First-principles data

crystal, space group, functional, lowest Γ-point phonon frequency excluding acoustic modes (imaginary reported as negative) [cm-1]
Ti3NSe, "Cmcm, #63", SevenNet-0 (machine-learned potential), 86.51
CuPd8, "I4/mmm, #139", PBEsol, 121.2
ZnCoMn2, "F-43m, #216", MACE-MPA-0 (machine-learned potential), 171.5
Pt3AuZn2, P4/mmm, PET-MAD-S 1.6 (machine-learned potential), 54.31
MnTi2Te6, "C2/m, #12", rVV10, 48.32
InIrY2, "P4/mmm, #123", PBEsol, 79.50
TiZnBaSe4, "P4/nbm, #125", PET-OMat-S (machine-learned potential), 24.60
RhBaTeO6, "P312, #149", MACE-MPA-0 (machine-learned potential), 85.24
CoZr3Ge2, "Pnma, #62", PET-OMat-S (machine-learned potential), 37.12
PbCd2ZnSe4, Cm, PET-MAD-S 1.6 (machine-learned potential), 26.42
HfNi3Ge2, P63/mmc, PBEsol, 59.77
CuZr6Te2, "P-62m, #189", PBEsol, 100.5
CuCo4Ti5, "P4/mmm, #123", EAM (force field), 79.98
Fe4Mn3, "C2/m, #12", MEAM (force field), 88.58
IrCs3F6, "C2/m, #12", SevenNet-l3i5 (machine-learned potential), 23.75
Zn2PdCo, "P4/mmm, #123", PET-OMat-S (machine-learned potential), 137.4
Sr2PtSn6, P-3m1, PET-MAD-S 1.6 (machine-learned potential), 13.52
AgPtRu2, "R3m, #160", PBEsol, 66.78
ordered Cd0.8Zn0.2S0.8Te0.2, "I-4m2, #119", PBEsol, 28.27
BaAu2BiSb, P4/nmm, PBEsol, -34.47
WVGe4, "C2/m, #12", PET-MAD-S 1.6 (machine-learned potential), 135.2
AgBa2, "I4/mmm, #139", MACE-MPA-0 (machine-learned potential), 45.27
In2ZnPd3, "P4/mmm, #123", PBEsol, 74.23
Mn2TaTi3, "P4/mmm, #123", MACE-MPA-0 (machine-learned potential), 79.01
SrMgZnGe2, I-4m2, PET-MAD-S 1.6 (machine-learned potential), 65.62
Ga3Ag3Ca, "P21/m, #11", SevenNet-l3i5 (machine-learned potential), 35.26
Cu2NiLa, "R3m, #160", PBEsol, 68.55
Ag5Pd2, "C2/c, #15", EAM (force field), 67.87
Bi5SbSe3Te6, "Cm, #8", PET-OMAD-S+D3(BJ) (machine-learned potential), 28.86
IrNb2Si2, "P4/mbm, #127", PBEsol, 98.67
RhLaSr2, "R3m, #160", PET-OMAD-S (machine-learned potential), 28.09
Fe2Co3Ge, P-3m1, PET-OMat-S (machine-learned potential), 85.86